Calculated properties

| Compound | Space group | Case | Functional | Remark | Surface formation energy [J/m²] |
|---|---|---|---|---|---|
| monoclinic Sc2Ta3Ge4 (011) | P2_1/c | - | r2SCAN | - | 1.42 |
| orthorhombic LaHo2Si4 (001) | Immm | - | r2SCAN | - | 1.15 |
| ErCu4Ag | F-43m | (111) surface | r2SCAN+rVV10 | - | 1.82 |
| monoclinic CdAu2GeTeSe3 (001) | Cm | - | r2SCAN+rVV10 | - | 0.30 |
| Heusler Pd2ZrIn (111) | - | - | r2SCAN | - | 1.56 |
| orthorhombic Na2PdS2 (021) | Cmc2_1 | - | r2SCAN | - | 0.44 |
| Sr2RuN2 | I4/mmm | (001) surface | r2SCAN+rVV10 | - | 0.76 |
| orthorhombic MgCoSi2 (041) | Cmcm | without spin polarization | r2SCAN | - | 1.45 |
| ZrRh2Au | P4/mmm | (212) surface | r2SCAN | - | 2.14 |
| cubic ordered ZnSe0.25S0.75 (331) | P-43m | - | r2SCAN | - | 0.68 |
| L11 PdPt (0001) | - | - | r2SCAN | - | 1.61 |
| Fe7Al | I4/mmm | (110) surface | r2SCAN | - | 2.35 |
| hexagonal Ti4SiN3 (10-12) | P6_3/mmc | - | r2SCAN+rVV10 | - | 2.26 |
| orthorhombic ordered K1.5Na0.5Se (101) | Ibam | - | r2SCAN+rVV10 | - | 0.36 |
| tetragonal Ba2Zn3As2O2 (103) | I4/mmm | - | r2SCAN | - | 0.67 |
| Ti4MoIr3 | I4/mmm | (001) surface | r2SCAN | - | 2.52 |
| orthorhombic Sr2SnSe4 (001) | Ama2 | - | r2SCAN+rVV10 | - | 0.56 |
| Gd3InN | Pm-3m | (210) surface | r2SCAN | - | 1.33 |
| trigonal InSnSe3 (10-13) | P-31m | - | r2SCAN+rVV10 | - | 0.26 |
| orthorhombic Cs2PbBi2 (120) | Ibam | - | r2SCAN+rVV10 | - | 0.21 |
| CuAu-ordered CuInS2 | P-4m2 | (001) surface | r2SCAN+rVV10 | may be polar | 1.34 |
| ScNbRu2 | Fm-3m | (111) surface | r2SCAN | - | 2.71 |
| beta-Nb2N (20-21) | - | - | r2SCAN | - | 2.75 |
| Mn9Fe4Ga11 | Cmmm | (210) surface | r2SCAN | - | 1.33 |